compound	system	functional	remark	result
decomposition of surface-bound H$_2$ to 2 surface-bound hydrogen atoms on Mo(110) already carrying 10.7 F per nm²	1.12 nm² cell	harmonic transition-state theory on r2SCAN+rVV10//rev-vdW-DF2	the same calculation in rev-vdW-DF2 missed its lab check on clean surfaces' barriers; an adsorbed state may be short-lived; the layer has a lower arrangement that the search missed	log10 of the rate constant of the forward reaction in s⁻¹ at 200 °C 11.9; log10 of the rate constant of the forward reaction in s⁻¹ at 300 °C 12.1; log10 of the rate constant of the forward reaction in s⁻¹ at 400 °C 12.2
hydrogen abstraction from H$_2$O$_2$* by acac*, yielding OOH* and Hacac*, on Rh(111)	Hacac: acetylacetone (enol), acac: acetylacetonate	harmonic transition-state theory on optB88-vdW//rev-vdW-DF2	the same calculation in rev-vdW-DF2 missed its lab check on barriers; the path may rise further; only an estimate, as no saddle converged	log10 of the forward reaction rate per site in s⁻¹ at unit coverages and 200 °C 13.0; log10 of the forward reaction rate per site in s⁻¹ at unit coverages and 300 °C 13.1; log10 of the forward reaction rate per site in s⁻¹ at unit coverages and 400 °C 13.0
the reaction cyclo[C(CHCH)CHCHCHCH]* + O* → cyclo[C(CHC)CHCHCHCH]* + OH* on Ir(111)	-	harmonic transition-state theory on r2SCAN+rVV10//rev-vdW-DF2	the same calculation in rev-vdW-DF2 missed its lab check on barriers	log10 of the forward reaction rate per site in s⁻¹ at unit coverages and 200 °C -1.0; log10 of the forward reaction rate per site in s⁻¹ at unit coverages and 300 °C 1.5; log10 of the forward reaction rate per site in s⁻¹ at unit coverages and 400 °C 3.3; log10 of the reverse rate coefficient in s⁻¹ per surface site at 300 °C, for unit coverages of the reacting species 4.0
decomposition of adsorbed Sc(CH$_3$)Cl$_2$ to adsorbed ScCl$_2$ and adsorbed CH$_3$ on Al/Sc-terminated Al$_3$Sc(111)	-	harmonic transition-state theory on rev-vdW-DF2	this method missed its lab check on barriers	log10 of the rate constant of the forward reaction in s⁻¹ at 200 °C 7.1; log10 of the rate constant of the forward reaction in s⁻¹ at 300 °C 8.2; log10 of the rate constant of the forward reaction in s⁻¹ at 400 °C 8.9; log10 of the reverse rate coefficient in s⁻¹ per surface site at 300 °C, for unit coverages of the reacting species 9.3